We ran DFT (r2SCAN) on the (001) surface of Pt6Ni5P (Immm) (11.5 Å film) and found that its surface formation energy is 2.0 J/m2.

We ran GAM on NaLiPb2S3 (Cm) and found that its mean atomic volume is 28 Å³ per atom.

When Fe3Co2Ni7(001) surface (C2) (18.1 Å thick layer) is calculated with BEEF-vdW (remark: doubtful), the DOS spin polarization near EF is -59.65 %.

When the neutral Te vacancy (VTe) (6-fold site) in a sheet of Te2Se (Se-rich limit, 48-atom supercell) is calculated with DFT (PBEsol), the formation energy is 0.9 eV.

When the (10-11) surface of Sr2CN2F2 (P-3m1) (9.6 Å film) is calculated with DFT (LDA), the ionization potential is 5.0 eV.

When Pd2Ga2Al(11-20) surface (P-3m1) (8.4 Å thick layer) is calculated with DFT (r2SCAN) (remark: doubtful), the electronic density of states near the Fermi level (within about 0.2 eV) is 0.381 states/eV per atom.

We ran PET-OMAD-S (machine-learned potential) on the (110) surface of WGeAs (C2/m) (12.1 Å film) and found that its surface formation energy is 1.6 J/m2.

When the (101) surface of Fe3Pt2Pd (P4/mmm) (10.4 Å film) is calculated with DFT (r2SCAN), the work function φ is 4.4 eV.

When Cr2Ag2SbS6 (C2/m) is calculated with DFT (LDA), the largest atomic spin magnetic moment is 2.587 Bohr magnetons.

We ran hybrid DFT (HSE06) on GdAu2In(110) surface (Fm-3m) (4.9 Å thick layer) (remark: doubtful: it includes the strain energy of another functional's geometry) and found that its surface formation energy is 0.9 J/m2.

When Nb8CN4 (P4/mmm) is calculated with hybrid DFT (HSE06), the electronic density of states near the Fermi level (within about 0.4 eV) is 0.420 states/eV per atom, the Voigt–Reuss–Hill shear modulus is 141.5 GPa, the isotropic Young's modulus in the Voigt–Reuss–Hill (VRH) scheme is 364.0 GPa, the elastic stiffness c11 is 576.6 GPa, the elastic stiffness c12 is 160.6 GPa and the elastic stiffness c13 is 141.1 GPa.

We ran r²SCAN+rVV10 on AuNiBi2(10-10) surface (P-3m1) (15.0 Å thick layer) and found that its surface formation energy is 0.8 J/m2.